With LAK on r2SCAN geometries, we obtain for an O atom (bonded to 2 In, 1 Ga and 1 Zn; to 1 In, 1 Ga and 1 Zn without the defect; 3.67 Å from the defect) at an O vacancy holding one H (charge -1; as H on metal; the missing O was bonded to 1 In and 3 Zn; nearest metals In at 1.6 Å, In at 1.8 Å, Zn at 2.0 Å, Zn at 3.6 Å and In at 3.9 Å) in InGaZnO4 quenched into the amorphous state at 270 K ps⁻¹ (remark: such values missed their lab check; a learned potential made the glass; metals trap two of the electrons, and in HSE06 such forms are almost never as stable as charge +1; includes a lasting rearrangement of the glass) an oxygen-17 quadrupolar coupling C_Q of 3.78 MHz. With ωB97M-V//ωB97X-D3(BJ), we obtain for the gas-phase dissociation LaCl2(NMe2)⁻ → LaCl(NMe2)⁻ + Cl (remark: not checked against measurements) a ΔE_diss(0 K) of 5.46 eV. Calculations on the gas-phase reaction WCl(NMe2)5 → W(NMe2)5 + Cl with a collision-limit estimate on ωB97M(2)//PBE0-D3(BJ) (remark: not checked against measurements; the functionals disagree widely) yield a maximum possible log10 k∞ at 200 °C, k∞ in s⁻¹ of -22.9, a maximum possible log10 k∞ at 300 °C, k∞ in s⁻¹ of -16.0 and a maximum possible log10 k∞ at 400 °C, k∞ in s⁻¹ of -11.1. With HSE06 on r2SCAN geometries, we obtain for an In atom (bonded to 6 O; 3.24 Å from the defect) at interstitial H (charge -1; as H on metal; nearest metals Ga at 1.6 Å, Ga at 2.0 Å, Ga at 2.8 Å, In at 3.2 Å and In at 3.2 Å) in amorphous In-Ga mixed oxide with a molar In-to-Ga ratio of 1:1 (remark: such values missed their lab check, which had only other elements; a learned potential made the glass; usually not the lowest form at this charge) a ¹¹⁵In quadrupolar coupling constant C_Q of -257 MHz. With optB88-vdW//rev-vdW-DF2, we obtain for CHCHC adsorbed on Sc/Si-terminated ScSi(010) (axes c < a < b) (remark: the same calculation in rev-vdW-DF2 missed its lab check) a formation energy with CH4(g) and H2(g) as reference states of 3.30 eV. Calculations on dissociation of adsorbed N2H4 into 2 adsorbed NH2 on Mo(110) at a Cl precoverage of 8.9 nm⁻² (1.12 nm² surface supercell) with optB88-vdW//rev-vdW-DF2 (remark: not checked against measurements; the layer rearranges into a higher form than its reference, and a lower one may exist) yield a surface reaction energy ΔE, each adsorbate in its own cell of -1.75 eV. Calculations on interstitial O in amorphous In-Ga-Zn-O with an In:Ga:Zn atomic ratio of 2:1:2 (peroxide-type site, coordination in charge state 0: O_a (Zn 2.00 Å, In 2.14 Å), O_b (Zn 1.93 Å, In 2.27 Å), Fermi level: CBM, reference: ½O2) with DD-PBE0 (remark: a learned potential made the glass; not checked against measurements, and a related check on crystals missed; one site in one model) yield an E^f (q = 0) of 0.63 eV and an E^f (q = -2) of -0.80 eV. With PBEsol, we obtain for the band of the bend of OH bonded to two Hf (the higher in wavenumber of 2 such; one mode per cell) at the reacting site before the step O-H* + SiMe3Cl → O-SiMe3* + HCl on hydroxylated (-111) face of monoclinic-phase HfO2 with singly coordinated OH at 2.3 nm⁻² and bridging OH at 2.3 nm⁻² (1.3 nm² supercell) (remark: not checked against measurements; rough, from few k-points) a per-cell infrared absorption intensity summed over x and y in the surface plane of 120 km/mol. With HSE06 + Boltzmann transport with a constant relaxation time, we obtain for TaNiP2 (Pnma) (structure optimized with r2SCAN, axes chosen so that c > a > b) (remark: the same calculation in r2SCAN missed its lab check on Hall coefficients for a constant mean free path) an ordinary RH at 295 K (H ∥ a, low-field limit, negative if electron-like) of 9.33 ×10⁻¹⁰ m³/C, an ordinary low-field Hall coefficient RH for B ∥ b at 295 K (negative for electrons) of 2.88 ×10⁻¹⁰ m³/C, a low-field ordinary RH (295 K, H ∥ c) of 0.169 ×10⁻¹⁰ m³/C and an ordinary ⟨RH⟩ (295 K, B → 0, orientation average) of 4.13 ×10⁻¹⁰ m³/C. Calculations on a surface Al atom (bonded to 6 Ni and 2 Al, and to Cl of the adsorbate; 0.2 Å above the adsorbate-free surface's top heavy atom; one of 2 alike) beside intact adsorbed GaCl3 on clean (110) surface of NiAl (coverage 1.08 × 10¹⁴ cm⁻²) with PBEsol ΔSCF on r2SCAN+rVV10 geometries (remark: its lab check passed, but had no case like this; its calibration, in a metal, may not carry over; at best metastable, as a reacted form is lower) yield an EB(Al 2p3/2) (EF = 0, calibrated to one experimental line) of 72.95 eV. With HSE06, we obtain for Nb on Ti's site in Pb2ZrTiO6 (R3m) (remark: this charge state isn't settled) a r_min(Nb–O), charge state q = +1 of 1.90 Å, a Δr(Nb) from the lattice site, q = +1 of 0.04 Å, a r_min(Nb–O), charge state q = 0 of 1.90 Å and a Δr(Nb) from the lattice site, q = 0 of 0.04 Å. With LAK on r2SCAN geometries, we obtain for an O atom (bonded to 1 In, 1 Ga and 1 Zn; 3.66 Å from the defect) at interstitial H (charge -1; as H on metal; nearest metals Zn at 1.8 Å, In at 1.9 Å, Ga at 2.7 Å, In at 3.2 Å and Ga at 3.2 Å) in amorphous In-Ga-Zn-O (In:Ga:Zn = 1:3:2) (remark: such values missed their lab check; a learned potential made the glass; usually not the lowest form at this charge) an oxygen-17 quadrupolar coupling C_Q of 4.93 MHz. Calculations on the gas-phase reaction Si(CH3)3(N(CH3)2) + Si(NH2)(OSiH3)3 → Si(CH3)3(NH2) + Si(OSiH3)3(N(CH3)2) (second reactant: a molecular model of an amino group on oxide; surface modeled: silicon oxynitride) with r2SCAN-D4//ωB97X-D3(BJ) (remark: not checked against measurements; part of the path wasn't followed, so the barrier may be higher) yield a ΔH‡(298 K) relative to separated reactants on the singlet surface of 80.2 kJ/mol. With scalar-relativistic PBE0, we obtain for a single gas-phase pair of neutral Ni and Sr atoms (pair energy minus the sum of the isolated-atom energies, lowest state found) (remark: not checked against measurements) an interatomic potential at 1.2 Å of 38.92 eV, an interatomic potential at 1.3 Å of 23.46 eV, an interatomic potential at 1.4 Å of 13.81 eV, an interatomic potential at 1.5 Å of 7.857 eV, an interatomic potential at 1.6 Å of 4.237 eV and an interatomic potential at 1.8 Å of 0.799 eV. With RPBE ΔSCF on r2SCAN+rVV10 geometries, we obtain for a C atom (bonded to 2 C, and to Ti of the surface; one of 2 alike) of intact adsorbed 3-hexyne on bare TiN(100) (coverage 0.86 per nm²) (remark: its lab check passed, but had no case like this; a bond of the surface opens) an EB(C 1s) (EF = 0, calibrated to one experimental line) of 283.14 eV. With HSE06 on r2SCAN geometries, we obtain for a Zn atom (bonded to 5 O at 1.89 to 2.37 Å) in amorphous In-Ga-Zn-O (In:Ga:Zn = 2:2:1) (sample 7, generated by quenching, no defect introduced) (remark: such values missed their lab check; a learned potential made the glass; the sign means little, as η is near 1) an electric quadrupole interaction constant C_Q(⁶⁷Zn) of -26.9 MHz.